[r2SCAN+rVV10 with HSE06 band edges] Fm-3m NaBr(100) on P63mc CdS(10-10): E_v(NaBr) - E_v(CdS) = -0.923 eV, E_c(NaBr) - E_c(CdS) = 2.22 eV